First-principles data

LiSr2IO6 in Fm-3m, #225 by GGA-PBE -> formation energy per atom -1.8 eV/atom
TaOCl3 in P42/mnm, #136 by HSE -> calculated E_gap 4.2 eV